Within ωB97M-V/SMD//B3LYP-D4, the third transition state in the aqueous cleavage of the Si-Si bond of SiH3-SiH3 (a cluster model of silicon) by OH⁻ with N(CH3)4⁺ (3 further explicit waters, etchant at 1 mol/L, its parts already together, associative path; at this point: H transfer) is found to have an IAO atomic charge at the Si centre of 1.00 e and an IAO partial charge of the leaving silicon atom of -0.10 e.

the second transition state in the aqueous cleavage of the Si-Si bond of SiH(OH)-SiH2 in the ring SiH(OH)(SiH2)4 (a cluster model of amorphous silicon) by OH⁻ (3 further explicit waters, etchant at 1 mol/L, direct path with no adduct; at this point: H transfer) was studied in ωB97M-V/SMD//B3LYP-D4, where its IAO atomic charge at the Si centre equals 1.23 e and its IAO partial charge of the leaving silicon atom equals -0.09 e.

Within ωB97M-V/SMD//B3LYP-D4, the second intermediate in the aqueous cleavage of the Si-Si bond of Si(OH)3-SiH3 (a cluster model of silicon) by F⁻ (no further explicit waters, etchant at 1 mol/L, associative path; at this point: with the bond broken and a new group on the center) is found to have an IAO atomic charge at the Si centre of 2.00 e, an IAO partial charge of the leaving silicon atom of -0.26 e and a Wiberg bond order of the new Si–F bond of 0.61.

Within ωB97M-V/SMD//B3LYP-D4, the third transition state in the aqueous cleavage of the Si-Si bond of SiH(GeH3)(SiH3)-SiH3 (a cluster model of SiGe) by OH⁻ (3 further explicit waters, etchant at 1 mol/L, associative path; at this point: H transfer) is found to have an IAO atomic charge at the Si centre of 0.71 e and an IAO partial charge of the leaving silicon atom of -0.08 e.